- B at the Σ27(115)[1-10] STGB in fcc Cu, most favorable interstitial site, 1 solute per 1.00 nm² of boundary: r2SCAN (remark: this method missed its lab check) energy of the segregated solute minus that of the solute on an interstitial site in bulk Cu -1.01 eV